Computed values

crystal & case & method & energy of zero-point vibrations [eV] \\
\hline
gaseous NiMe2(tmeda)⁻ & doublet, in loosely held pieces, anion of: dimethyl(tetramethylethylenediamine)nickel & ωB97X-D3(BJ) & 7.955 \\
gaseous Nb(SiMe3)F4 & name: tetrafluoro(trimethylsilyl)niobium & ωB97X-D3(BJ) & 3.303 \\
gaseous MoCl(NCMe)2⁻ & singlet, anion of: bis(acetonitrile)chloromolybdenum & ωB97X-D3(BJ) & 2.588 \\
gaseous PdF(hfac)⁺ & doublet, cation of: fluoro(hexafluoroacetylacetonato)palladium & ωB97X-D3(BJ) & 1.875 \\